DFT results

formula	symmetry	functional	result
LiPH$_{2}$Se$_{2}$	C2/m, No. 12	r2SCAN+rVV10	P–H nearest-neighbor distance 1.41 angstrom; P–Se nearest-neighbor distance 2.17 angstrom; Li–Se nearest-neighbor distance 2.62 angstrom
scandium sulfide (Sc$_{4}$S)	R-3m, No. 166	r2SCAN meta-GGA	Sc–S nearest-neighbor distance 2.55 angstrom; nearest-neighbour spacing d(Sc–Sc) 3.28 angstrom
lanthanum yttrium antimonide (La$_{3}$YSb$_{2}$)	Ibam, No. 72	r2SCAN+rVV10	nearest-neighbour spacing d(La–La) 3.24 angstrom; nearest-neighbour spacing d(Y–Y) 3.24 angstrom; Y–Sb nearest-neighbor distance 3.31 angstrom; La–Sb nearest-neighbor distance 3.34 angstrom
barium hafnium fluoride (BaHfF$_{6}$)	R-3m, No. 166	r2SCAN meta-GGA	Hf–F nearest-neighbor distance 2.00 angstrom; Ba–F nearest-neighbor distance 2.78 angstrom
cesium potassium manganese bromide (Cs$_{3}$KMn$_{2}$Br$_{8}$)	P-3m1, No. 164	r2SCAN+U+rVV10	Mn–Br nearest-neighbor distance 2.44 angstrom; K–Br nearest-neighbor distance 3.07 angstrom; Cs–Br nearest-neighbor distance 3.43 angstrom
intermetallic CrRhPt	I4mm, No. 107	r2SCAN meta-GGA	Cr–Rh nearest-neighbor distance 2.61 angstrom; Cr–Pt nearest-neighbor distance 2.68 angstrom
Rb$_{2}$MoO$_{2}$S$_{2}$	C2/c, No. 15	r2SCAN+rVV10	Mo–O nearest-neighbor distance 1.75 angstrom; Mo–S nearest-neighbor distance 2.22 angstrom; Rb–O nearest-neighbor distance 2.85 angstrom
Ni$_{6}$GeSi	P4/mmm, No. 123	r2SCAN meta-GGA	nearest-neighbour spacing d(Ni–Ni) 2.42 angstrom; Ni–Si nearest-neighbor distance 2.42 angstrom; Ni–Ge nearest-neighbor distance 2.49 angstrom
thorium palladium phosphide (ThPdP$_{2}$)	I-4m2, No. 119	r2SCAN meta-GGA	nearest-neighbour spacing d(P–P) 2.23 angstrom; Pd–P nearest-neighbor distance 2.40 angstrom; Th–P nearest-neighbor distance 3.08 angstrom
sodium copper aluminum selenide (NaCuAl$_{2}$Se$_{4}$)	I-42m, No. 121	r2SCAN meta-GGA	Al–Se nearest-neighbor distance 2.42 angstrom; Cu–Se nearest-neighbor distance 2.46 angstrom; Na–Se nearest-neighbor distance 2.71 angstrom
Sc$_{4}$GeAsTe$_{2}$	P2/m, No. 10	r2SCAN meta-GGA	Sc–Ge nearest-neighbor distance 2.70 angstrom; Sc–As nearest-neighbor distance 2.73 angstrom; Sc–Te nearest-neighbor distance 2.97 angstrom
NpPo	R-3m, No. 166	r2SCAN+rVV10	Np–Po nearest-neighbor distance 3.23 angstrom
rubidium thallium indium bromide (RbTl$_{2}$InBr$_{4}$)	P2/m, No. 10	r2SCAN+rVV10	Tl–Br nearest-neighbor distance 3.30 angstrom; In–Br nearest-neighbor distance 3.31 angstrom; Rb–Br nearest-neighbor distance 3.35 angstrom
PbMgGeCl$_{6}$	P-31c, No. 163	r2SCAN+rVV10	Mg–Cl nearest-neighbor distance 2.50 angstrom; Ge–Cl nearest-neighbor distance 2.65 angstrom; Pb–Cl nearest-neighbor distance 2.89 angstrom
radium scandium fluoride (RaScF$_{5}$)	Cmcm, No. 63	r2SCAN meta-GGA	Sc–F nearest-neighbor distance 1.99 angstrom; Ra–F nearest-neighbor distance 2.78 angstrom
scandium platinum carbide (Sc$_{3}$PtC$_{4}$)	Immm, No. 71	r2SCAN meta-GGA	nearest-neighbour spacing d(C–C) 1.46 angstrom; Pt–C nearest-neighbor distance 2.16 angstrom; Sc–C nearest-neighbor distance 2.31 angstrom